Within r²SCAN+SOC, Fe4Pd3Pt2 (C2/m, No. 12) is found to have a MCA energy of 0.75 meV per magnetic atom. Within r²SCAN+SOC, electrons in Ba3SrNb2O9 (P63/mmc) is found to have a peak thermoelectric power factor per relaxation time at 300 K of 18 ×10¹⁰ W/(m K² s), a peak thermoelectric power factor per relaxation time at 600 K of 29 ×10¹⁰ W/(m K² s) and a peak thermoelectric power factor per relaxation time at 900 K of 33 ×10¹⁰ W/(m K² s). Within HSE06+SOC, electrons in LaTaO4 (I41/a) is found to have a Seebeck coefficient at 600 K and a carrier concentration of 1e+18 cm⁻³ of -787 μV/K, a Seebeck coefficient at 600 K and a carrier concentration of 1e+19 cm⁻³ of -589 μV/K, a Seebeck coefficient at 600 K and a carrier concentration of 1e+20 cm⁻³ of -390 μV/K and a Seebeck coefficient at 600 K and a carrier concentration of 1e+21 cm⁻³ of -192 μV/K. Pb2(BO3)Br (P321, No. 150) (at a temperature of 300 K) was studied in r2SCAN, where its upper cut-off frequency enclosing 90% of the integrated spectral thermal conductivity κ(ω) for 100 nm grains equals 188 cm-1. Conduction electrons in X2-YSO was studied in r²SCAN+SOC, where its Seebeck coefficient at 600 K and a carrier concentration of 1e+21 cm⁻³ equals -49 μV/K. Within r2SCAN, Ir-193 Mossbauer data on AgMgIrF6 (P-31c, No. 163) is found to have a QS(Ir) of -0.56 mm/s, a Vzz at the Ir nucleus of -3.60 ×10²¹ V/m² and an asymmetry parameter η of the Ir EFG tensor of 0.00. Cs6Br3Cl2 (C2/m, No. 12) was studied in r²SCAN+rVV10, where its energy above the ground-state hull equals 55 meV atom⁻¹, its cohesive energy (E_coh) equals 2.99 eV per atom and its mass density equals 3.40 g/cm3. Within r²SCAN+SOC, SrIn2P2 (P6_3/mmc, No. 194) (remark: The undoped crystal's own electrons and holes change the coefficient by 10 μV/K or more up to 10¹⁸ per cm³ at 900 K, and the second set's often at heavier doping and lower temperature too. Those values hang on the gap, and on giving electrons and holes the same relaxation time. r2SCAN usually makes a gap too narrow. HSE06 gives these bands a gap of 1.03 eV) is found to have an undoped Seebeck coefficient α at 900 K (scattering rate ∝ DOS) of -16 μV/K.